Computed values

monoclinic HfO₂(1̄11) fluorinated to 18.3 F atoms/nm², surface Hf atom (bonded to 4 F and 4 O; 2.2 Å below the adsorbate-free surface's top heavy atom) beside intact adsorbed BuSH, surface coverage 0.76 nm⁻² by HSE06 ΔSCF on r2SCAN+rVV10 geometries (remark: its lab check passed, but had no case like this; the surface is metastable, as it has a lower form; a bond of the surface opens; less sure for a transition metal in a compound) → core-level Hf 4f7/2 binding-energy shift (relative to the substrate's own line) 0.99 eV